DFT results

When an O atom (bonded to 3 In; 2.62 Å from the defect) at interstitial H (charge -1; as H on metal; nearest metals In at 1.7 Å, In at 2.1 Å, In at 3.1 Å, In at 3.5 Å and Ga at 4.0 Å) in amorphous phase of In-Ga-Zn-O with 3:1:1 cation stoichiometry is calculated with HSE06 on r2SCAN geometries (remark: such values missed their lab check; a learned potential made the glass; usually not the lowest form at this charge; includes a lasting rearrangement of the glass), the quadrupole coupling C_Q of ¹⁷O is 6.11 MHz.
When the gas-phase bond fission of TaCl(OH) yielding Ta(OH) + Cl is calculated with r2SCAN-D4//ωB97X-D3(BJ) (remark: not checked against measurements; a ground state's spin is unsure), the bond dissociation energy at 0 K is 5.55 eV.
When an ordered monolayer of the carboxylic acid C7H6O2 (R-COOH → RCOO* + H*, R = phenyl, H* on a surface anion) on pristine (111) face of Cu₂O (coverage 3.23 molecules nm⁻², 1 per surface cell) is calculated with rev-vdW-DF2 (remark: not checked against measurements; a non-stoichiometric surface may be more stable; protons moved, so the layer isn't quite the equation's product; includes a rearrangement of the surface), the reaction energy per molecule (from the uncoated surface and the gas, negative if favourable) is -1.80 eV and the reaction energy per area (from the uncoated surface and the gas, negative if favourable) is -5.8 eV/nm².
We ran transition-state theory on r2SCAN+rVV10 on the reaction [C5H14NSi]* + Ti(NMe2)4 → NMe2* + [C5H14NSi]Ti(NMe2)3* (Ti(NMe2)4 = tetrakis(dimethylamido)titanium) at a full inhibitor layer of (dimethylamino)trimethylsilane (bound by SiMe3(NMe2) → SiC5H14N* + ½ H2; 1.9 per nm²) on bare Ru(0001) slab (1.57 nm² surface unit cell, gas-phase pressure of 10 Pa) (remark: not checked against measurements; from a constrained structure, not a true saddle; with estimated vibrations) and found that its log10 of the prefactor of the reaction from the adsorbed state in s⁻¹ (250 °C) is 8.1 and its log10 of the rate constant of the reaction from the adsorbed state in s⁻¹ (250 °C) is -13.6.
When the 102 O atoms in amorphous phase of In-Ga-Zn-O with 2:3:1 cation stoichiometry (pristine structure from quench run 2) is calculated with LAK on r2SCAN geometries (remark: such values missed their lab check; a learned potential made the glass), the mean size of the quadrupole coupling C_Q of ¹⁷O (over all) is 3.90 MHz, the mean size of the quadrupole coupling C_Q of ¹⁷O (over the 64 bonded to 3 metals) is 4.70 MHz and the mean size of the quadrupole coupling C_Q of ¹⁷O (over the 37 bonded to 4 metals) is 2.49 MHz.
We ran HSE06 on the N_O defect in a-In-Zn-O (In/Zn = 1/1) (averaged over 5 defect sites whose anion is coordinated to 1 In and 3 Zn, electron chemical potential at the CBM, atomic reservoirs ½N₂ and ½O₂) (remark: a learned potential made the glass; not checked against measurements, and a related check on crystals missed) and found that its formation energy (charge -1) is 4.22 eV.
When an O atom (neighbours Ga at 1.95 Å (which has 5 O), Zn at 2.06 Å (4 O), In at 2.12 Å (5 O), In at 2.29 Å (5 O); 1.58 Å from the defect) at an O vacancy (charge +2; the missing O was bonded to 1 In, 1 Ga and 2 Zn; nearest metals Ga at 2.0 Å, Zn at 2.1 Å, Zn at 2.2 Å, In at 2.4 Å and Ga at 3.5 Å) in amorphous InGaZnO4 is calculated with LAK ΔSCF on r2SCAN geometries (remark: not checked against measurements; a learned potential made the glass; without the cell's charged background, about 0.2 eV higher per unit of positive charge), the core-level O 1s binding-energy shift (relative to its element's mean in the defect-free film) is 0.57 eV.
We ran r2SCAN + a Boltzmann size-effect model on CaF2-type CoSi₂ (monocrystalline with (111) top facet, current flow in the plane of that facet and normal to [101̄], zero surface specularity) (remark: not checked against measurements; its bulk resistivity comes from a calculation that missed its lab check) and found that its square-wire resistivity at 295 K (5 nm wide) is 27.3 μΩ cm, its square-wire resistivity at 295 K (10 nm wide) is 17.8 μΩ cm and its square-wire resistivity at 295 K (20 nm wide) is 13.1 μΩ cm.
We ran scalar-relativistic r2SCAN on a pair of neutral Na and Cs atoms in vacuum (for the lowest state found, signed by the polarity of the cesium end) and found that its dipole moment (0.6 Å apart) is 4.08 D, its dipole moment (0.7 Å apart) is 4.98 D, its dipole moment (0.8 Å apart) is 5.21 D, its dipole moment (0.9 Å apart) is 4.83 D, its dipole moment (1 Å apart) is 4.36 D and its dipole moment (1.1 Å apart) is 4.02 D.
We ran harmonic transition-state theory on rev-vdW-DF2 on the reaction Al(N(CH3)2)3Br* → Al(N(CH3)2)2Br* + N(CH3)2* on Al-terminated γ-TiAl(110) (remark: this method missed its lab check on barriers) and found that its log10 of the forward rate constant in s⁻¹ (200 °C) is 7.5, its log10 of the forward rate constant in s⁻¹ (300 °C) is 8.5, its log10 of the forward rate constant in s⁻¹ (400 °C) is 9.2 and its log10 of the backward rate constant in s⁻¹ (300 °C, per site at unit coverages) is 2.3.
We ran PBEsol on an In(Si) center in C54 TiSi₂ (Fddd) (remark: not checked against measurements) and found that its relaxation volume is 10.5 Å³, its slope of the formation energy with tensile biaxial strain in the (001) plane is -155 meV/% and its slope of the formation energy with tensile strain under uniaxial stress along [100] is -74 meV/%.
When an O vacancy (charge +1; the missing O was bonded to 2 Ga and 1 Zn; nearest metals Ga at 1.1 Å, Ga at 2.1 Å, Zn at 2.4 Å, Zn at 3.1 Å and Zn at 3.6 Å) in amorphous phase of In-Ga-Zn-O with 1:3:6 cation stoichiometry is calculated with LAK on r2SCAN geometries (remark: not checked against measurements; a learned potential made the glass; this form is never the stable one in HSE06), the standard deviation of the whole ESR pattern from In, Ga and H hyperfine splittings is 46.9 mT, the standard deviation of the whole ESR pattern from In, Ga and H hyperfine splittings (without the nucleus that adds most) is 28.4 mT and the participation ratio of the spin (as a share of a cell of about 150 atoms) is 0.053.
When the gas-phase reaction NbO(NH2)3 → NbO(NH2)2 + NH2 is calculated with CCSD(T)//PBE0-D3(BJ) (remark: not checked against measurements), the bond dissociation enthalpy at 298 K is 388.3 kJ/mol.
We ran transition-state theory on optB88-vdW//r2SCAN+rVV10 on the reaction MoOF4 → MoOF3* + F* at a full inhibitor layer of (dimethylamino)trimethylsilane (bound by SiMe3(NMe2) + H* → SiC3H9* + C2H7N; 2.7 per nm²), less one molecule per cell, on a-Al₂O₃ (7.2 OH/nm²) (1.11 nm² surface unit cell, gas-phase pressure of 10 Pa) (remark: not checked against measurements; no saddle was found; one patch of a glass that a learned potential made; the product can fall back, so it assumes a further step that takes 1 s; the products lie above the transition state; the slab has a lower form; with estimated vibrations) and found that its log10 of the net rate per site in s⁻¹, ignoring competing reactions (250 °C) is -6.0, its log10 of the net rate per site in s⁻¹, ignoring competing reactions (400 °C) is -7.3 and its log10 of the net rate per site in s⁻¹, ignoring competing reactions (550 °C) is -8.5.
We ran HSE06 on orthorhombic molybdenum osmium boride (Mo₂OsB₂) (Pnnm) (crystal structure from r2SCAN, cell edges c, a, b in order of increasing length) and found that its ballistic conductance per area (across the (001) plane) is 0.730 ×10¹⁵ S/m², its ballistic conductance per area (across the (100) plane) is 0.492 ×10¹⁵ S/m², its ballistic conductance per area (across the (010) plane) is 0.588 ×10¹⁵ S/m², its ballistic conductance per area (across the (110) plane) is 0.529 ×10¹⁵ S/m², its ballistic conductance per area (across the (101) plane) is 0.687 ×10¹⁵ S/m² and its ballistic conductance per area (across the (011) plane) is 0.714 ×10¹⁵ S/m².
When a Zn atom (bonded to 4 O at 1.89 to 2.06 Å) in amorphous In-Ga-Zn oxide (In:Ga:Zn = 4:2:3) (defect-free, quenched sample 1) is calculated with r2SCAN with semicore states (remark: such values missed their lab check; a learned potential made the glass), the quadrupole coupling C_Q of ⁶⁷Zn is 25.0 MHz.